DFT results

H|Si2Ge1|H at +0.5% strain with 17×10¹² electrons per cm² / VASP (PBE, rigid bands) / Stark-effect gap shift ΔE<sub>g</sub>: -98 meV
H in vacancy-containing Pd (c<sub>vac</sub> = 200 ppm) subjected to +0.6 GPa at 25 °C / PBE with harmonic transition-state theory and trapping (remark: positive pressure is hydrostatic tension) / common logarithm of the permeability in mol/(m s √Pa): -7.905
CrIn2SiO8 (Amm2, orthorhombic) / r2SCAN / volumetric mass density: 4.70 g/cm^3 / atomization energy per atom: 5.03 eV/atom
Zn-doped GaAs (10^16.3 cm⁻³) grown at 850 °C with an anion share of 0.35 / HSE (33% exact exchange) defect energies in mass action (remark: an upper limit) / log10 of the compensating charge concentration in cm⁻³: 12
FeCrF<sub>4</sub> (C2/m) / r2SCAN / computed direct gap E<sub>g</sub>^dir: 1.16 eV
CeZr<sub>3</sub>Sb (P4/nmm) / r2SCAN+rVV10 / E<sub>form</sub>: -0.53 eV/atom
strontium hydride iodide (P4/nmm) / an estimate of Eu²⁺'s light (r2SCAN+U ΔSCF and a learned potential's force constants, scaled to measurement) / predicted 5d → 4f emission energy E<sub>em</sub> of Eu²⁺: 2.27 eV
LaNi<sub>2</sub>Be<sub>2</sub> (112) surface (I4/mmm), spin-restricted / r2SCAN / surface energy: 1.19 J/m^2
Ba incorporated in a 8-nanometer Al<sub>5</sub>Ga<sub>17</sub>In<sub>14</sub>N<sub>36</sub> film / VASP (HSE06 on PBE+U geometries) / defect level above the VBM: 1.126 eV / electron capture barrier height: 0.126 eV / decimal logarithm of the non-radiative Shockley–Read–Hall lifetime: -8.39 s / log₁₀ of the internal quantum efficiency at a current density of 10 A/cm²: -0.384 %
BaSr<sub>2</sub>Pd<sub>3</sub> (Cmcm) / r2SCAN+rVV10 / average volume per atom: 27.7 Å^3/atom
TlSbO2 (C2/c), (010) surface / band alignment in G0W0 (on r2SCAN's bands) / ionization energy (G0W0): 5.45 eV / G0W0 electron affinity: 3.13 eV
Sm<sub>3</sub>Lu<sub>6</sub>Pd<sub>6</sub>H (R3), spin-restricted / r2SCAN / volumetric mass density: 10.07 g/cm^3 / electronic DOS g(E<sub>F</sub>): 0.87 per eV per atom
Ti<sub>2</sub>CuHg (P4mm) / r2SCAN / volumetric mass density: 9.09 g/cm^3 / energy relative to the most stable decomposition products: 51 meV atom⁻¹ / atomization energy per atom: 3.51 eV/atom / electronic DOS g(E<sub>F</sub>): 0.27 per eV per atom
GaSb, doped with 10^20.01 cm⁻³ Cd, grown at 700 °C with anion share 0.9 / HSE (33% exact exchange) defect energies in mass action / base-10 logarithm of the hole concentration per cm³: 20.01 / log10 concentration at the solubility limit (at./cm³): 20.06 / dopant supersaturation: -0.0275 eV
BaRuO<sub>5</sub> (R32) / r2SCAN+rVV10 / E<sub>form</sub>: -1.47 eV/atom
GaSb at +0.1% strain / PBEsol / energy relative to the constituent binaries: 0.0 meV atom⁻¹
TlCu<sub>5</sub>Se<sub>3</sub> (P2<sub>1</sub>/m) / PBEsol / volumetric mass density: 7.72 g/cm^3
ThTeS (P213) / r2SCAN+rVV10 / volumetric mass density: 6.92 g/cm^3 / atomization energy per atom: 5.81 eV/atom
AcOI (P4/nmm) / r2SCAN+D4 / E<sub>form</sub>: -3.09 eV/atom
NpAl<sub>4</sub> (Imma) / r2SCAN / magnetic moment: 0.00 μ_B/atom
SnGeS<sub>2</sub> (P2<sub>1</sub>/m) / rev-vdW-DF2 / E<sub>form</sub>: -0.41 eV/atom
Zr<sub>3</sub>Ni (Cmcm) / r2SCAN / E<sub>form</sub>: -0.22 eV/atom
CaFe<sub>2</sub>Si<sub>2</sub> (I4/mmm) / r2SCAN / volumetric mass density: 4.37 g/cm^3 / energy relative to the most stable decomposition products: 27 meV atom⁻¹ / atomization energy per atom: 4.50 eV/atom / electronic DOS g(E<sub>F</sub>): 0.37 per eV per atom
LiLa<sub>2</sub>Th<sub>2</sub>Te<sub>5</sub> (R-3m) / r2SCAN+rVV10 / magnetic moment: 0.00 μ_B/atom